First-principles data

r2SCAN run on monoclinic Ti4TaRu (space group C2/m), Hf on the Ti site (HfTi) (next to 1 Ru), 1 of 24 replaced finished: substitution energy E_sub = 0.43 eV